Computed values

WMoCuAl5 (space group No. 123), biaxially strained by -3% in the (110) plane; SevenNet-l3i5 (machine-learned potential); average volume per atom: 14.3 Å³ per atom
NaLaSn2O6 (space group P4/mmm); PBEsol; D_calc: 6.225 g/cc; avg. NN distance rNN: 2.175 Å; unit-cell parameter a: 4.021 Å; c: 8.173 Å; mean Sn-site bond distance (CN = 6): 2.037 Å